First-principles data

At the DFT (LDA) level, Nb- and N-doped o-ZrO2 (Pca2₁), Nb on 6.25% of cation sites and N on 3.12% of anion sites (σ = 0, one Zr30Nb2O62N2 SQS supercell, coherent polarization reversal with polar/spacer layer exchange) (remark: not checked against measurements) shows an energy difference between the reversed and initial states at fixed dopant positions of 5.7 meV per formula unit and a c-axis spontaneous polarization, half the polarization change on switching of 57.6 μC cm⁻².